monoclinic hafnium oxide, defect pair of Sc at the Hf position and Y at the Hf position (Sc_Hf–Y_Hf), charge 0, atom: Y with 7 O at 2.17 to 2.36 Å, part of the defect by r2SCAN ΔSCF (remark: such values missed their lab check, which had only other elements) => core-level Y 3d binding-energy shift (relative to Y on Hf's site at charge -1) 0.37 eV, initial-state part of the Y 3d shift (relative to Y on Hf's site at charge -1) 0.37 eV, final-state (screening) part of the Y 3d shift (relative to Y on Hf's site at charge -1) 0.00 eV